{"compound": "GeSi3O8", "space_group": "Immm, orthorhombic", "system": "+6.75% [010]/[100] shear strain", "method": "rigid-ion Morse (force field)", "lowest optical phonon at the zone centre (negative if imaginary) [cm⁻¹]": 159.6}